Computed values

With HSE06 ΔSCF, we obtain for a Si atom (bonded to 1 O at 1.64 Å and 3 Si at 2.34 to 2.43 Å; bonded to the added O; 0.7 Å into the Si from the interface) at a Si dangling bond (backed by three Si, a model of the Pb1 centre) with added OH (charge 0; 0.5 Å into the amorphous SiO2 from the interface) in a stack of SiO<sub>2</sub>-covered Si(001) (remark: atoms' shifts narrowly missed their lab check; one small model of the interface; the frozen core made Si's shifts 12% too large in test molecules) a core-level Si 2p binding-energy shift (relative to the mean line inside the Si without the defect) of 0.85 eV.